Computed values

## fluorinated β-Ga<sub>2</sub>O<sub>3</sub>(010) with 2.9 terminal F and 8.7 μ-F per nm², surface Ga atom (bonded to 3 F and 3 O; 1.5 Å below the adsorbate-free surface's top heavy atom) beside reacted SiMe3Cl (split into C3H9Si (on F) and Cl (on Ga)), adsorbate coverage of 0.73 per nm²
r2SCAN ΔSCF on r2SCAN+rVV10 geometries results
remark: its lab check passed, but had no case like this; the surface is metastable, as it has a lower form; its calibration, in a metal, may not carry over; other products may be lower
core-level Ga 2p3/2 binding energy (from the vacuum level of the adsorbate-free surface, calibrated to one measured line): 1124.48 eV